Computed values

| Formula | Symmetry | System | Method | Remark | E$_{vac}$ − E$_{VBM}$ [eV] |
|---|---|---|---|---|---|
| Ge$_3$Se$_4$ (010) | C2/m | 7.4 Å film | PBEsol | - | 4.94 |
| Mo2S2SeTe | Pm | sheet, 2 layers | r²SCAN+D3(BJ) | doubtful | 4.59 |